Computed values

gas-phase dissociative ionization e⁻ + Mo(iPrCp)H → Mo(iPrCp) + H⁺ + 2 e⁻; B2GP-PLYP-D3(BJ)//ωB97X-D3(BJ) (remark: not checked against measurements; a ground state's spin is unsure); minimum energy thermochemically required for the reaction at 0 K 16.83 eV
Mo(110) (clean surface), reaction MoCl5 → MoCl4* + Cl* at a full inhibitor layer of butanethiol (bound by BuSH → C4H9S* + ½ H2; 5.9 per nm²), lateral cell area 1.54 nm², under 10 Pa of gas; transition-state theory on optB88-vdW//r²SCAN+rVV10 (remark: not checked against measurements; each molecule is taken to wait as the bound ion; from a constrained structure, not a true saddle; the adsorbed precursor is ionized, so this holds only at about one per cell; the inhibitors move aside, over an unknown barrier; the top may be a constrained point on the way into the layer; with estimated vibrations); Arrhenius activation energy of the reaction from the adsorbed state at 400 °C 2.06 eV; log10 of the rate constant from the adsorbed state in s⁻¹ at 400 °C -3.1; log10 of the site-normalized forward reaction rate in s⁻¹ at 400 °C, treating the reaction as irreversible -5.5
acac* → CH3C(O)CHC(CH2)O* + H* step on the Ni/Si-terminated (111) facet of NiSi, acac: acetylacetonate; optB88-vdW//rev-vdW-DF2 (remark: not checked against measurements); ΔEr (each adsorbed species calculated separately) -0.24 eV
platinum cluster containing 6 atoms, supported on tantalum(110), most stable configuration found, no reaction with the surface; DFT-PBEsol (remark: the same calculation in r2SCAN+rVV10 missed its lab check); binding energy per atom relative to isolated adatoms (positive = bound) 0.04 eV; energy required to detach a single atom from the cluster onto the bare surface as an isolated adatom 0.09 eV; formation energy per metal atom (reference: bulk metal) -1.28 eV; energy cost of dividing into two surface-bound clusters with 4 and 2 atoms 0.24 eV; energy cost of dividing into two surface-bound clusters with 3 and 3 atoms 0.30 eV
gas-phase reaction AlF3 + H2S → AlF2(SH) + HF; ωB97M(2)//PBE0-D3(BJ) (remark: not checked against measurements; the saddle lies below the separated products; the barrier from the reactants' complex may be much higher); enthalpy of activation, ΔH‡, at T = 298 K for a single step, with separated reactants as the zero of enthalpy 5.1 kJ mol⁻¹
LaRhGe3 (I4mm), structure optimized with r2SCAN; LAK + Boltzmann transport with a constant mean free path (remark: the same calculation in r2SCAN missed its lab check); Hall carrier density at 295 K from the absolute value of the average Hall coefficient 4.28 ×10²² cm⁻³; 295 K Hall mobility per nm of MFP 0.753 cm²/Vs
ZrSiO4 (I41/amd), Gd on Zr's site; DFT-r2SCAN; dNN(Gd–O) at q = 0 2.18 Å; distance of the Gd atom from the lattice site, charge 0 0.09 Å
the gas-phase reaction Si(CH3)3(OCH3) + SiH3NHSiH3 → Si(CH3)3(N(SiH3)2) + CH3OH, second reactant: a molecular model of an imide bridge; surface modeled: silicon nitride; ωB97X-D3(BJ); d(Si–N) of the new bond in the first product 1.75 Å; Mayer bond order of the new Si-N bond in the first product 0.99; net atomic charge on the first product's reaction-site Si from Hirshfeld population analysis 0.43 e; d(H–O) of the new bond in the second product 0.96 Å; Mayer bond order between the newly bonded H and O atoms in the second product 0.98
amorphous InGaZnO4 with 6.9 OH groups/nm², surface Ga atom (bonded to 5 O; 4.4 Å below the adsorbate-free surface's top heavy atom) beside intact adsorbed Si2Cl6, coverage = 0.86/nm2; HSE06 ΔSCF on r²SCAN+rVV10 geometries (remark: its lab check passed, but had no case like this; one small patch, and a learned potential made the glass; the surface is metastable, as it has a lower form; its calibration, in a metal, may not carry over; at best metastable, as a reacted form is lower; a bond of the surface opens); Ga 2p3/2 core ionization energy (relative to the vacuum level of the surface with no adsorbate, calibrated using one experimental peak) 1121.81 eV
bare Ir(111) slab, Cl atom (in Cl3MoO; bonded to Mo) of reacted MoOCl4 (split into Cl3MoO (on Ir) and Cl (on Ir)), coverage = 0.98/nm2; r²SCAN ΔSCF on r²SCAN+rVV10 geometries (remark: not checked against measurements; other products may be lower; a charge-transfer final state, so the main line may lie higher); Cl 2p3/2 core-level shift (CLS) from Cl bound to Mo in gas-phase MoOCl4 after conversion to the vacuum scale by adding the adsorbate-free surface's work function -2.25 eV; Cl 2p3/2 final-state shift (screening part only) vs. Mo-bonded Cl in MoOCl4(g), after adding the adsorbate-free surface work function -1.96 eV
α-cristobalite SiO2(101) with 4.9 single silanols per nm², band of the O-H stretch of hydrogen-bonded OH bonded to Si (the higher in wavenumber of 2 such; one mode per cell) at the reacting site after the step O-H* + SiPh(OMe)3 → O-SiPh(OMe)2* + MeOH, 1.6 nm² cell; rev-vdW-DF2 (remark: the product may have lower forms); d_avg of the bonds involved in the stretching mode 0.984 Å
CH4(ads) → CH3(ads) + H(ads) on Rh(111) with a preadsorbed CH3 density of 7.9 nm⁻², slab cell with a surface area of 1.01 nm²; r²SCAN+rVV10//rev-vdW-DF2 (remark: the same calculation in rev-vdW-DF2 missed its lab check on clean surfaces' barriers; the barrier may be too high, as the path starts above the reactants' lowest state; the layer rearranges into a higher form than its reference, and a lower one may exist; the search may have missed a lower arrangement of the layer; the slab's lower magnetic state isn't used); activation barrier relative to the adsorbed reactant 1.53 eV; apparent activation barrier, referenced to the gas-phase reactant 1.40 eV; transition-state energy relative to that on the clean surface, both referenced to the gas phase 1.03 eV
m-HfO2, C_O-F_i complex, charge 0, spin 1/2, on the O site with 3 Hf at a mean 2.08 Å, about C1 symmetry, nucleus: F with 3 Hf at 2.17 to 2.45 Å and 1 O at 2.48 Å, part of the defect, 2.53 Å from the atom with the most spin; r²SCAN on HSE06 geometries (remark: a lower, rearranged state exists); net unpaired spin inside the atomic Voronoi polyhedron 0.027 electrons
Si (Fd-3m), interstitial W at the Frank partial of interstitial type, Burgers vector 1/3⟨111⟩, line along ⟨110⟩, fault plane (111), core structure: 5/7 ring, with every atom fourfold, one defect per 15.4 Å of line; HSE06 on r²SCAN geometries (remark: the same calculation in r2SCAN missed its lab check); segregation energy to the dislocation with EF at VBM + 0.19 eV, sign chosen so that positive means attraction 1.24 eV; segregation energy to the dislocation with EF at VBM + 0.8 eV, sign chosen so that positive means attraction 1.42 eV
gas-phase electron-impact dissociative ionization e + RhBr(CO)3 → Rh(CO)3⁺ + Br + 2e; B2GP-PLYP-D3(BJ)//ωB97X-D3(BJ) (remark: not checked against measurements); minimum energy thermochemically required for the reaction at 0 K 10.80 eV
β-Ga2O3:Ce (C2/m, [Ce] = 9.5×10²⁰ cm⁻³, on 2.5% of Ga sites), charge-neutral periodic doping, site bonded to 6 oxygen atoms, cell fixed to the undoped r2SCAN lattice, no spin-orbit interaction; LAK on r²SCAN geometries (remark: not checked against measurements; one dopant per cell can't show mixed charge states; dopant states pin the Fermi level, so the carrier count is an estimate); number of conduction-band electrons per donor 0.26
reaction NH2Cl⁺(g) → NHCl⁺(g) + H(g); ωB97M-V//ωB97X-D3(BJ) (remark: not checked against measurements; a ground state's spin is unsure); energy of dissociation at 0 K 4.80 eV
RuAl (Pm-3m), (110)[001] shear at a constant hydrostatic pressure of 8 GPa, other stress components relaxed, stress and strain relative to the hydrostatic state; DFT-r2SCAN (remark: run without spin, though a magnetic state lies lower at the highest stress; past the first instability in r2SCAN); relative volume change at 21% shear strain 2.4 %; relative volume change at 24.5% shear strain 3.1 %; relative volume change at 28% shear strain 3.8 %; relative volume change at 31.5% shear strain 4.6 %
Ru(0001) (clean surface), reaction Ru(EtCp)2 → C14H17Ru* + H* (by C-H scission; Ru(EtCp)2 = bis(ethylcyclopentadienyl)ruthenium) at a full inhibitor layer of chlorotrimethylsilane (bound by SiMe3Cl → SiC3H8Cl* + ½ H2; 1.9 per nm²), less one molecule per cell,, lateral cell area 1.57 nm², under 10 Pa of gas; transition-state theory on optB88-vdW//r²SCAN+rVV10 (remark: not checked against measurements; an unconfirmed saddle; the inhibitors move aside, over an unknown barrier; the reference layer relaxed to a lower form; with estimated vibrations); Arrhenius activation energy of the reaction from the adsorbed state at 250 °C 0.53 eV; log10 of the rate constant from the adsorbed state in s⁻¹ at 250 °C 8.0; log10 of the backward rate constant (s⁻¹) at 250 °C 10.5; log10 γ (γ = reaction probability per collision) at 250 °C 0.0
ferroelectric LiTaO3 (R3c), interstitial Mo; r²SCAN with HSE06 band edges (remark: a lower state may be missing; a further charge may be stable; the guest may have taken a host atom's site); maximum stable charge state 6 e
(2×1)-reconstructed Si0.5Ge0.5(100) with each dimer atom capped by a single Cl, surface Si atom (bonded to Cl, 2 Si and Ge; 2.1 Å below the surface's top heavy atom); HSE06 ΔSCF on r²SCAN+rVV10 geometries (remark: one random arrangement of the alloy); Si 2p3/2 core-electron binding energy (CEBE) relative to vacuum after calibration to a single measured line 106.20 eV; Si 2p3/2 relative binding energy (substrate line set to zero) 0.76 eV
gas-phase reaction Ru(C4H6)(CO)3 → Ru(CO)3 + butadiene, C4H6: butadiene; r²SCAN-D4//PBE0-D3(BJ) (remark: not checked against measurements); bond strength as the dissociation enthalpy at T = 298 K 270.3 kJ mol⁻¹
adsorbed SiCl2I on Si-terminated tetragonal MoSi2(112); rev-vdW-DF2 (remark: some starts fell apart, so it may be short-lived); minimum Si(ads)-Si(surf) bond distance 2.34 Å; max. Cl-Si bond length (adsorbate) 2.08 Å; adsorbate Si–I bond length 2.48 Å
one Mo atom on free-standing monolayer h-BN with a six-atom hole (one ring) whose 6 rim atoms each carry one H; r²SCAN+rVV10 (remark: not checked against measurements; the top is a crossing of two electronic states; a trap on the path costs more to leave; assumes that the spin changes freely); Eb for penetration through the sheet, from the landing site 0.79 eV